Simulation summary

| compound | system | functional | remark | result |
|---|---|---|---|---|
| reaction acac* → CH3C(CH)O* + CH3CO* on Al/Rh-terminated RhAl(110) | acac: acetylacetonate | harmonic transition-state theory on optB88-vdW//rev-vdW-DF2 | the same calculation in rev-vdW-DF2 missed its lab check on barriers | log10 k<sub>f</sub>(200 °C) in s⁻¹ 7.1; log10 k<sub>f</sub>(300 °C) in s⁻¹ 8.3; log10 k<sub>f</sub>(400 °C) in s⁻¹ 9.0; log10 of the backward rate constant in site⁻¹ s⁻¹ at 300 °C and unit coverages 7.0 |
| reaction Ti(CH3C(CH2)CH3)(N(CH3)2)2Cl* → Ti(N(CH3)2)2Cl* + CH3C(CH2)CH3* on Al-terminated Al3Ti(110) | - | harmonic transition-state theory on RPBE//rev-vdW-DF2 | - | log10 k<sub>f</sub>(200 °C) in s⁻¹ 11.3; log10 k<sub>f</sub>(300 °C) in s⁻¹ 11.8; log10 k<sub>f</sub>(400 °C) in s⁻¹ 12.2; log10 of the backward rate constant in site⁻¹ s⁻¹ at 300 °C and unit coverages -1.2 |
| reaction Me-amd* → CH3NC(CH3)NCH2* + H* on Al/Ir-terminated IrAl(110) | Me-amd: N,N'-dimethylacetamidinate | harmonic transition-state theory on rev-vdW-DF2 | this method missed its lab check on barriers | log10 k<sub>f</sub>(200 °C) in s⁻¹ 7.1; log10 k<sub>f</sub>(300 °C) in s⁻¹ 8.1; log10 k<sub>f</sub>(400 °C) in s⁻¹ 8.8; log10 of the backward rate constant in site⁻¹ s⁻¹ at 300 °C and unit coverages 3.0 |
| reaction chd* → cyclo[CH2CHCHCHCHCH]* + H* on Si-terminated TiSi(210) (axes b < c < a) | chd: 1,3-cyclohexadiene | harmonic transition-state theory on rev-vdW-DF2 | this method missed its lab check on barriers | log10 k<sub>f</sub>(200 °C) in s⁻¹ 8.1; log10 k<sub>f</sub>(300 °C) in s⁻¹ 8.9; log10 k<sub>f</sub>(400 °C) in s⁻¹ 9.5; log10 of the backward rate constant in site⁻¹ s⁻¹ at 300 °C and unit coverages 10.7; log10 of the reaction probability per gas-surface collision at 300 °C 0.0 |